When Rb2Lu2Ti3O10 (P21/c) is calculated with DFT-r2SCAN, the magnetic moment per atom is 0.0 Bohr magnetons per atom.
We ran DFT-r2SCAN on monoclinic GeS16Ti9 (C2/m) and found that its magnetic moment per atom is 0.0 Bohr magnetons per atom.
We ran DFT-PBEsol on trigonal Fe2Si3Y (P-3m1) and found that its magnetic moment per atom is 0.0 Bohr magnetons per atom.
When Sc12Zr3N16 (Im-3m) is calculated with DFT-r2SCAN, the magnetic moment per atom is 0.0 Bohr magnetons per atom.
We ran r²SCANh on triclinic Lu15O48PbTcW7 (P1) (remark: the magnetic order is undecided) and found that its magnetic moment per atom is 0.0 Bohr magnetons per atom.
When Hg4P2Se3 (P2221) is calculated with DFT-r2SCAN, the magnetic moment per atom is 0.0 Bohr magnetons per atom.
When monoclinic Ba4IrO7 (Pc) is calculated with DFT-r2SCAN, the magnetic moment per atom is 0.0 Bohr magnetons per atom.
We ran r²SCAN+rVV10 on tetragonal Nb2Se (P4/ncc) and found that its magnetic moment per atom is 0.0 Bohr magnetons per atom.
When pseudowollastonite-type strontium germanate is calculated with r²SCAN+rVV10, the magnetic moment per atom is 0.0 Bohr magnetons per atom.
When tetragonal GeSeTh2 (I41/amd) is calculated with r²SCAN+rVV10, the magnetic moment per atom is 0.0 Bohr magnetons per atom.
We ran r²SCAN+rVV10 on trigonal Cl6Cu2Re (P321) and found that its magnetic moment per atom is 0.0 Bohr magnetons per atom.
We ran DFT-r2SCAN on SrNi2In2 (C2/m) and found that its magnetic moment per atom is 0.0 Bohr magnetons per atom.
When PdInTe2 (P-3m1) is calculated with r²SCAN+rVV10, the magnetic moment per atom is 0.0 Bohr magnetons per atom.
We ran r²SCAN+rVV10 on hexagonal CsMoSb (P63/m) and found that its magnetic moment per atom is 0.0 Bohr magnetons per atom.
When cubic C2MgN2 (P-43m) is calculated with DFT-r2SCAN, the magnetic moment per atom is 0.0 Bohr magnetons per atom.
When tetragonal NiSb2Y2 (I-42d) is calculated with r²SCAN+rVV10, the magnetic moment per atom is 0.0 Bohr magnetons per atom.
We ran r²SCAN+U on cubic CrCs2F6Na (Fm-3m) (remark: the magnetic order is undecided) and found that its magnetic moment per atom is 0.3 Bohr magnetons per atom.
When La2YAlO6 (Cmc21) is calculated with r²SCAN+rVV10, the magnetic moment per atom is 0.0 Bohr magnetons per atom.
When tetragonal CsSiTe2 (I-42m) is calculated with DFT-r2SCAN, the magnetic moment per atom is 0.0 Bohr magnetons per atom.
We ran DFT-r2SCAN on monoclinic CrO7Si2 (C2) and found that its magnetic moment per atom is 0.0 Bohr magnetons per atom.
We ran r²SCAN+U on rhombohedral FeGa3La4O12 (R-3c) and found that its magnetic moment per atom is 0.0 Bohr magnetons per atom.
We ran DFT-r2SCAN on tetragonal Al2LiTa (P4/mmm) and found that its magnetic moment per atom is 0.0 Bohr magnetons per atom.
We ran DFT-r2SCAN on Ba8PdTa16O24(PO3)(PO4)15 (R3) and found that its magnetic moment per atom is 0.0 Bohr magnetons per atom.
When tetragonal Al2Ga4MnTa (P4/nmm) is calculated with DFT-r2SCAN, the magnetic moment per atom is 0.0 Bohr magnetons per atom.